Calculated properties

* CrPd2 [Immm], j: 0.2, double counting: fixed, bands: r2scan, kelvin: 600: r2SCAN+DMFT at 600 K with J = 0.2 eV and a fixed double counting (remark: with mostly assumed scattering) electronic contribution to the thermal conductivity of the paramagnetic phase at 600 K (DMFT) 35.1 W m⁻¹ K⁻¹
* cubic FeZn<sub>3</sub> [Pm-3m], j: 0.65, double counting: fixed, bands: r2scan, kelvin: 600: r2SCAN+DMFT at 600 K with J = 0.65 eV and a fixed double counting (remark: with mostly assumed scattering) electronic contribution to the thermal conductivity of the paramagnetic phase at 600 K (DMFT) 20.2 W m⁻¹ K⁻¹
* orthorhombic Co<sub>2</sub>P: r2SCAN+DMFT at 600 K with a fixed double counting (remark: with mostly assumed scattering) electronic contribution to the thermal conductivity of the paramagnetic phase at 600 K (DMFT) 13.7 W m⁻¹ K⁻¹
* tetragonal CoPt<sub>8</sub> [I4/mmm], j: 0.5, double counting: fixed, bands: r2scan, kelvin: 600: r2SCAN+DMFT at 600 K with J = 0.5 eV and a fixed double counting (remark: with mostly assumed scattering) electronic contribution to the thermal conductivity of the paramagnetic phase at 600 K (DMFT) 94.3 W m⁻¹ K⁻¹